Calculated properties

With PBE0, we obtain for a H–La defect pair (H(i)–La(Hf)) in monoclinic hafnium dioxide (space group P2_1/c) a transition level above valence band (+1/0) of 0.89 eV and a transition level above valence band (0/-2) of 4.57 eV.

Calculations on W replacing Li in ferroelectric lithium tantalate (space group R3c) with HSE06 hybrid DFT yield a transition level above valence band (+5/+4) of 3.01 eV, a transition level below conduction band (+5/+4) of 2.40 eV, a transition level above valence band (+4/+3) of 3.34 eV, a transition level below conduction band (+4/+3) of 2.06 eV, a transition level above valence band (+3/+2) of 3.71 eV and a transition level below conduction band (+3/+2) of 1.69 eV.

With r2SCAN+rVV10 with HSE06 band edges, we obtain for F replacing S in CdInPS (space group R3m) a transition level above valence band (+1/-1) of 1.37 eV and a transition level below conduction band (+1/-1) of 0.21 eV.

Calculations on a Zr–Ge defect pair (Zr(Al)–Ge(Al)) in wurtzite aluminum nitride with PBE0 (remark: the host may rearrange around Ge_Al–Zr_Al(-2)) yield a transition level above valence band (-1/-2) of 5.66 eV.

With HSE06 hybrid DFT, we obtain for F replacing O in KMgP3O9 (space group P-6c2) (at fractional coordinates (0.07, 0.41, 0.12), position 12l) a transition level above valence band (+1/-1) of 4.37 eV and a transition level below conduction band (+1/-1) of 2.65 eV.

With r2SCAN with HSE06 band edges, we obtain for interstitial Ga in InGa3N4 (space group P3m1) (remark: further charges may be stable) a transition level above valence band (+3/+1) of 1.62 eV and a transition level below conduction band (+3/+1) of 0.24 eV.

Calculations on Hf vacancy in Er2HfS5 (space group Pnma) with r2SCAN with HSE06 band edges (remark: further charges may be stable; 4f levels left out) yield a transition level above valence band (-2/-4) of 1.38 eV and a transition level below conduction band (-2/-4) of 0.69 eV.

Calculations on an O–C defect pair (O(i)–C(Si)) in alpha-quartz silicon dioxide (space group P3_221) with HSE06 hybrid DFT yield a transition level above valence band (+1/0) of 1.72 eV and a transition level below conduction band (+1/0) of 6.06 eV.

Calculations on Li replacing Cd in HgCd2SeS2 (space group Cmc2_1) with HSE06 hybrid DFT yield a transition level above valence band (+1/-1) of 0.22 eV and a transition level below conduction band (+1/-1) of 1.17 eV.

Calculations on a vacant Mo site in scheelite-type barium molybdate with r2SCAN with HSE06 band edges yield a transition level above valence band (+2/+1) of 1.42 eV, a transition level below conduction band (+2/+1) of 4.16 eV, a transition level above valence band (+1/0) of 3.13 eV, a transition level below conduction band (+1/0) of 2.46 eV, a transition level above valence band (0/-1) of 3.56 eV and a transition level below conduction band (0/-1) of 2.03 eV.

Calculations on La on Pd's site in LaPdSbO6 (space group P312) with HSE06 hybrid DFT (remark: further charges may be stable) yield a transition level above valence band (0/-1) of 0.47 eV and a transition level below conduction band (0/-1) of 3.08 eV.

With HSE06 hybrid DFT, we obtain for a Mg-vacancy complex (Va(C)–Mg(C)) in carbon (space group Fd-3m) (remark: Mg_C–v_C(-3) may not be converged; Mg_C–v_C(-4) may not be converged) a transition level above valence band (-3/-4) of 5.06 eV and a transition level below conduction band (-3/-4) of 0.24 eV.